First-principles data

At the HSE06 level, GaRb3Se3 (C2/m) shows a calculated band gap Eg of 3.1 eV.
At the HSE06 level, CoFrP (C2/m) shows a calculated band gap Eg of 0.0 eV.
According to HSE06, BaO2Pd (Cmcm) has a calculated band gap Eg of 2.4 eV.
According to r2SCAN, Pd8Pt2Te (C2/m) has a calculated band gap Eg of 0.0 eV.
At the HSE06 level, Ag2BiO6Te (R-3) shows a calculated band gap Eg of 0.0 eV.
According to r2SCAN, TmPtSb (F-43m) (remark: 4f levels left out) has a calculated band gap Eg of 0.3 eV.
At the r2SCAN level, In5MgPd6 (Cmmm) shows a calculated band gap Eg of 0.0 eV.
At the HSE06 level, As2Cs5Ni (Cmcm) shows a calculated band gap Eg of 0.6 eV.
At the HSE06 level, C3H5CdCl3N2 (C2/c) shows a calculated band gap Eg of 5.3 eV.
According to r2SCAN+rVV10, BaLaNiTe3 (Cmcm) has a calculated band gap Eg of 0.2 eV.
According to r2SCAN, Al3CuY (Pnma) has a calculated band gap Eg of 0.0 eV.
According to r2SCAN, CdClO4Re (C2/m) has a calculated band gap Eg of 3.4 eV.